Simulation summary

With LDA (VWN), we obtain for Nb₃Sc₂Zn [P4/mmm] a density of states within about 0.2 eV of the Fermi level of 1.118 states/eV per atom. Calculations on Y₃AsS₂ [P3̄m1] with HSE06 yield a density of states within about 0.2 eV of the Fermi level of 0.311 states/eV per atom. Calculations on ZrNiCuSi₂ [I4̄m2] (under uniaxial strain of -2.4% in the [100] direction) with LDA yield a density of states within about 0.2 eV of the Fermi level of 0.287 states/eV per atom, an energy relative to the unstrained cell of 4.959 meV/atom and a uniaxial stress, positive in tension of -4.874 GPa. With r²SCAN+SOC, we obtain for In4PSb3 [R3m] a density of states within about 0.2 eV of the Fermi level of 0.029 states/eV per atom. With LAK, we obtain for In₂B₂N₃As [Pmm2] a density of states within about 0.2 eV of the Fermi level of 0.236 states/eV per atom. Calculations on TiNb [Cmmm] with LDA yield a density of states within about 0.2 eV of the Fermi level of 1.892 states/eV per atom and a mean Fermi velocity of 3.939 10⁵ m/s. Calculations on Fe₂NiRu₅ [I4/mmm] with r²SCAN+rVV10 yield a density of states within about 0.2 eV of the Fermi level of 1.174 states/eV per atom. Calculations on MnFe₂Ni [R3̄m] with HISS yield a density of states within about 0.2 eV of the Fermi level of 0.330 states/eV per atom, a spin polarisation near the Fermi level of -32.29 % and a largest spin moment on one atom of 4.167 μB. With HSE06, we obtain for Au₂TiAl [Fm3̄m] a density of states within about 0.2 eV of the Fermi level of 0.355 states/eV per atom and a mean Fermi velocity of 6.051 10⁵ m/s. With LAK, we obtain for CaAuAlSi2 [I-4m2] a density of states within about 0.2 eV of the Fermi level of 0.185 states/eV per atom. With r²SCAN+SOC, we obtain for Ta₃Mo₅ [Cmmm] a density of states within about 0.2 eV of the Fermi level of 0.486 states/eV per atom. Calculations on VMnIrNi [Pmmm] (under uniaxial strain of +2% in the [100] direction) with WC (remark: doubtful) yield a density of states within about 0.2 eV of the Fermi level of 0.963 states/eV per atom, a mean Fermi velocity of 2.859 10⁵ m/s, a spin polarisation near the Fermi level of -2.43 % and a largest spin moment on one atom of 2.496 μB. Calculations on HfFeIrTl [F-43m] with revTPSS yield a density of states within about 0.2 eV of the Fermi level of 0.316 states/eV per atom and a mean Fermi velocity of 2.305 10⁵ m/s. Calculations on Hf₂S₂SeTe [P3m1] with TM yield a density of states within about 0.2 eV of the Fermi level of 0.210 states/eV per atom. With r2SCAN, we obtain for NiAuBi₃ [P2₁/m] a density of states within about 0.2 eV of the Fermi level of 0.427 states/eV per atom. Calculations on 1T-PdSe2 [P-3m1] with r²SCAN+rVV10 yield a density of states within about 0.2 eV of the Fermi level of 0.376 states/eV per atom and a mean Fermi velocity of 5.394 10⁵ m/s. Calculations on LaAlSi [P6̄m2] (at the lattice parameters of LaAlGe) with MS1 yield a density of states within about 0.2 eV of the Fermi level of 0.202 states/eV per atom. With vdW-DF-cx, we obtain for WTiSiGe [Pmm2] a density of states within about 0.2 eV of the Fermi level of 0.411 states/eV per atom. Calculations on Ta₂HfB₆ [P6/mmm] with rev-vdW-DF2 yield a density of states within about 0.2 eV of the Fermi level of 0.265 states/eV per atom. Calculations on fluorite-type platinum dialuminide with r2SCAN yield a density of states within about 0.2 eV of the Fermi level of 0.377 states/eV per atom and a mean Fermi velocity of 10.38 10⁵ m/s. With PBEsol, we obtain for C40 tantalum digermanide a density of states within about 0.2 eV of the Fermi level of 0.365 states/eV per atom. Calculations on TiIrCoAl [F-43m] (at 16 GPa) with PBEsol+SOC (remark: doubtful: the average over energy may be far from the value at the Fermi level itself, and can even change the other way) yield a density of states within about 0.2 eV of the Fermi level of 0.426 states/eV per atom. Calculations on WMoRu [P4/nmm] (at the lattice parameters of NbMoRu) with LDA yield a density of states within about 0.2 eV of the Fermi level of 0.744 states/eV per atom. Calculations on LaNiGa₃ [I4̄m2] with PBEsol yield a density of states within about 0.2 eV of the Fermi level of 0.510 states/eV per atom. Calculations on Sc2AgGa3 [P3m1] with vdW-DF2 yield a density of states within about 0.2 eV of the Fermi level of 0.292 states/eV per atom. With r2SCAN, we obtain for In₂SnGeAs₂ [P1] a density of states within about 0.2 eV of the Fermi level of 0.119 states/eV per atom. Calculations on BaMgCu₂P₂ [P3̄m1] (ε_biax = +1% in the (112̄0) plane) with r2SCAN yield a density of states within about 0.2 eV of the Fermi level of 0.088 states/eV per atom, an energy relative to the unstrained cell of 1.810 meV/atom and a mean in-plane stress, positive in tension of 1.506 GPa. With PBEsol, we obtain for NbMo₂Si₆ [C222] (ε_biax = +1% in the (001) plane) a density of states within about 0.2 eV of the Fermi level of 0.278 states/eV per atom, an energy relative to the unstrained cell of 3.659 meV/atom and a mean in-plane stress, positive in tension of 4.189 GPa. Calculations on Pd5Tl [Cmmm] with PBEsol+SOC yield a density of states within about 0.2 eV of the Fermi level of 0.988 states/eV per atom. Calculations on TiNbSnC [P3̄m1] with LDA (VWN) yield a density of states within about 0.2 eV of the Fermi level of 0.495 states/eV per atom. Calculations on CoGe₂ (cobalt digermanide) [Pnnm] with HSE12s yield a density of states within about 0.2 eV of the Fermi level of 0.261 states/eV per atom. Calculations on Mg₆RhAg [I4/mmm] with MN12-L yield a density of states within about 0.2 eV of the Fermi level of 0.343 states/eV per atom.